{"formula": "BaCuO4", "sg": "P-1, #2", "xc": "r2SCAN meta-GGA", "remark": "doubtful", "electron effective mass m* [m0]": 2.43}
{"formula": "InAlTe3", "sg": "Cc, #9", "xc": "DFT (PBEsol)", "electron effective mass m* [m0]": 0.25}
{"formula": "ScNaNbVO7", "sg": "P1", "xc": "DFT (PBEsol)", "remark": "doubtful", "electron effective mass m* [m0]": 3.48}
{"formula": "CdMgHg2S3Se", "sg": "Pm, #6", "xc": "optB88-vdW", "electron effective mass m* [m0]": 0.06}
{"formula": "SrSbO3", "sg": "R3, #146", "xc": "EV93", "electron effective mass m* [m0]": 1.21}
{"formula": "Bi5Sb3S12", "sg": "Pm, #6", "xc": "rev-vdW-DF2", "electron effective mass m* [m0]": 0.48}
{"formula": "CuCd2AlS4", "sg": "I-4, #82", "xc": "DFT (PBEsol)", "electron effective mass m* [m0]": 0.15}
{"formula": "CaTlI3", "sg": "P21/m, #11", "xc": "r2SCAN+rVV10", "electron effective mass m* [m0]": 0.63}